At the r²SCAN on r²SCAN+rVV10 geometries level, a surface O atom (bonded to Hf, and to C of the adsorbate; accepting an H bond from O; level with the adsorbate-free surface's top heavy atom) beside reacted CH2 (turned into CH3 (with H from the slab, on O)) on OH-terminated m-HfO₂(1̄11) (terminal OH: 2.3 nm⁻², bridging OH: 2.3 nm⁻²) (coverage 0.76 per nm²) (remark: other products may be lower) shows a Bader charge of O (ground state) of -1.23 e and a Bader charge of O (with the core hole, counting its charge) of -0.72 e.
According to r²SCAN on r²SCAN+rVV10 geometries, an O atom (in C3H5O; bonded to C, and to Si of the surface) of reacted EtCOOH (split into C3H5O (on Co and Si) and OH (on Si)) on adsorbate-free CoSi₂(111) cut to expose an intact Si-Co-Si sandwich layer (coverage 0.91 per nm²) (remark: other products may be lower) has a Bader charge of O (ground state) of -1.33 e, a Bader charge of O (with the core hole, counting its charge) of -0.83 e and an adsorbate's gain of Bader electrons with the core hole (which overstates the charge transfer) of 0.71.
According to DFT-r2SCAN, the fluorine–gallium complex (F_O–Ga_Al) in alpha-aluminum oxide (charge -1) has a Bader charge of O (one atom 5.1 Å from the defect's centre) of -1.68 e.
According to DFT-r2SCAN, the bound O–vacancy pair, with the vacancy on the N site, in tantalum nitride (TaN) in P6̄2m, hexagonal (O next to 5 Ta) has a Bader charge of O of -1.36 e and a Bader volume of O of 9.3 Å³.